[DFT (r2SCAN)] YPd14Sn (P4/mmm): absorption cross section per particle volume (C_abs/V) for a small sphere immersed in water, 400 to 700 nm = 19 μm²/μm³, absorption cross section per particle volume (C_abs/V) for a small sphere immersed in water, 700 to 1350 nm = 4.3 μm²/μm³
[DFT (r2SCAN)] Ca2Ag2Sn (P4/mbm): absorption cross section per particle volume (C_abs/V) for a small sphere immersed in water, 400 to 700 nm = 25 μm²/μm³, absorption cross section per particle volume (C_abs/V) for a small sphere immersed in water, 700 to 1350 nm = 5.0 μm²/μm³
[DFT (r2SCAN)] Y2Pt3GaGe4 (P-4m2): absorption cross section per particle volume (C_abs/V) for a small sphere immersed in water, 400 to 700 nm = 14 μm²/μm³, absorption cross section per particle volume (C_abs/V) for a small sphere immersed in water, 700 to 1350 nm = 5.9 μm²/μm³
[DFT (r2SCAN)] Tl4PbCdO8 (R3m): absorption cross section per particle volume (C_abs/V) for a small sphere immersed in water, 400 to 700 nm = 3.7 μm²/μm³, absorption cross section per particle volume (C_abs/V) for a small sphere immersed in water, 700 to 1350 nm = 19 μm²/μm³
[DFT (r2SCAN)] Cu2Au4Zn3 (C2/m): absorption cross section per particle volume (C_abs/V) for a small sphere immersed in water, 400 to 700 nm = 23 μm²/μm³, absorption cross section per particle volume (C_abs/V) for a small sphere immersed in water, 700 to 1350 nm = 1.4 μm²/μm³
[DFT (r2SCAN)] Ta2Se (C2/m): absorption cross section per particle volume (C_abs/V) for a small sphere immersed in water, 400 to 700 nm = 14 μm²/μm³, absorption cross section per particle volume (C_abs/V) for a small sphere immersed in water, 700 to 1350 nm = 5.0 μm²/μm³
[DFT (r2SCAN)] SrFe4Al8 (I4/mmm): absorption cross section per particle volume (C_abs/V) for a small sphere immersed in water, 400 to 700 nm = 14 μm²/μm³, absorption cross section per particle volume (C_abs/V) for a small sphere immersed in water, 700 to 1350 nm = 5.9 μm²/μm³
[DFT (r2SCAN)] Sc4IrPd2Ag (R-3m): absorption cross section per particle volume (C_abs/V) for a small sphere immersed in water, 400 to 700 nm = 27 μm²/μm³, absorption cross section per particle volume (C_abs/V) for a small sphere immersed in water, 700 to 1350 nm = 6.9 μm²/μm³
[DFT (r2SCAN)] MnFe2Zn (P4/mmm): absorption cross section per particle volume (C_abs/V) for a small sphere immersed in water, 400 to 700 nm = 19 μm²/μm³, absorption cross section per particle volume (C_abs/V) for a small sphere immersed in water, 700 to 1350 nm = 5.8 μm²/μm³
[DFT (r2SCAN)] LaMnC2 (Amm2): absorption cross section per particle volume (C_abs/V) for a small sphere immersed in water, 400 to 700 nm = 14 μm²/μm³, absorption cross section per particle volume (C_abs/V) for a small sphere immersed in water, 700 to 1350 nm = 3.5 μm²/μm³
[DFT (r2SCAN)] CuSn4 (P4/mmm): absorption cross section per particle volume (C_abs/V) for a small sphere immersed in water, 400 to 700 nm = 7.7 μm²/μm³, absorption cross section per particle volume (C_abs/V) for a small sphere immersed in water, 700 to 1350 nm = 1.4 μm²/μm³
[DFT (r2SCAN)] BaRhBN (P4/nmm): absorption cross section per particle volume (C_abs/V) for a small sphere immersed in water, 400 to 700 nm = 23 μm²/μm³, absorption cross section per particle volume (C_abs/V) for a small sphere immersed in water, 700 to 1350 nm = 11 μm²/μm³